| Formula | Space group | Case | Method | Remark | Result |
|---|---|---|---|---|---|
| NbMoPt$_{14}$ | P4/mmm | neutral Pt monovacancy (VPt) (site 3 of 5), 32-atom supercell | DFT-PBEsol | - | D(E) averaged from about 0.4 eV below to about 0.4 eV above E$_{F}$ 1.015 states/eV per atom |
| Ti$_{2}$Pt$_{3}$Pd$_{3}$ | P6$_{3}$/mmc | neutral Pt monovacancy (VPt), 48-atom supercell, referenced to the pure elements | SevenNet-0 (machine-learned potential) | - | formation enthalpy 1.67 eV |
| Nb$_{2}$CN | Imm2 | (100) facet, 6.0-Å-thick slab | DFT-PBEsol | - | theoretical E$_{gap}$ 0.00 eV |
| Ta$_{4}$W | I4/m | (100) facet, 7.3-Å-thick slab | DFT-r2SCAN | - | D(E) averaged from about 0.2 eV below to about 0.2 eV above E$_{F}$ 0.886 states/eV per atom |
| K2ScRuO6 | #225 | neutral point defect Va_{O}, 40-atom supercell, referenced to the pure elements | DFT-HSE06 | doubtful: it includes the strain energy of another functional's geometry | formation enthalpy 1.06 eV |
| Cr$_{2}$Ta$_{2}$C$_{3}$ | P$\bar{1}$ | neutral native Cr interstitial (Cr$_{\mathrm{i}}$), 35-atom supercell | DFT-r2SCAN | - | largest atomic shift in the host crystal 0.146 Å |
| ZrTaC2 | P3m1 | neutral Zr vacancy (site 2 of 3), 36-atom cell | DFT-r2SCAN | - | D(E) averaged from about 0.4 eV below to about 0.4 eV above E$_{F}$ 0.262 states/eV per atom |
| Te$_{2}$SeO$_{7}$ | - | 2D slab | DFT-PBEsol | - | conduction band minimum below the vacuum level 5.03 eV |